First-principles data

vdW-DF run on barium cadmium titanium selenide (BaCdTiSe4) (space group P2_1/m) (remark: doubtful: it includes the strain energy of another functional's geometry) finished: formation energy per atom = -1.27 eV per atom
GGA-PBEsol run on W6Si3C2N (space group P2) finished: formation energy per atom = -0.01 eV per atom
r²SCAN run on Pt-Pd-Au compound Pt4PdAu (space group P4/mmm) finished: formation energy per atom = 0.01 eV per atom
r2SCAN+rVV10 run on Zr2Ni3 (space group Cmce) finished: formation energy per atom = -0.37 eV per atom
rVV10 run on tungsten rhenium selenide (WReSe4) (space group Pmmn), 2D form, 1-layer slab finished: formation energy per atom = -0.16 eV per atom
PET-OMat-S (machine-learned potential) run on La3Ni2N3SbP (space group Cmcm) finished: formation energy per atom = -1.03 eV per atom
GGA-PBEsol run on half-Heusler VRuSb finished: formation energy per atom = -0.20 eV per atom
optB86b-vdW run on zirconium nickel silicide (ZrNiSi) (space group I4/mmm) (remark: doubtful: it includes the strain energy of another functional's geometry) finished: formation energy per atom = -0.85 eV per atom
BLYP run on LaRh4Sn6 (space group I-42m) (remark: doubtful: it includes the strain energy of another functional's geometry) finished: formation energy per atom = -0.36 eV per atom
r2SCAN+D3(BJ) run on SnPtS2Se2 (space group C2/m) finished: formation energy per atom = -0.50 eV per atom
vdW-DF3-opt2 run on Ti4SnC2Se (space group P-6m2) (remark: doubtful: it includes the strain energy of another functional's geometry) finished: formation energy per atom = -0.99 eV per atom
r²SCAN run on Cu2CdSiO4 (space group Pmn21) finished: formation energy per atom = -1.55 eV per atom
r²SCAN run on ordered Cs0.25Li0.75Ta0.5Nb0.5S3 (space group C2/m) finished: formation energy per atom = -1.13 eV per atom
rVV10 run on ScHfTe4 (space group P2/m), sheet, 1 layer finished: formation energy per atom = -0.72 eV per atom
r2SCAN+rVV10 run on VTe2 (space group R3m) (remark: doubtful: it includes the strain energy of another functional's geometry) finished: formation energy per atom = -0.40 eV per atom
LDA run on gold copper silicide (AuCuSi) (space group F-43m) (remark: doubtful: it includes the strain energy of another functional's geometry) finished: formation energy per atom = -0.01 eV per atom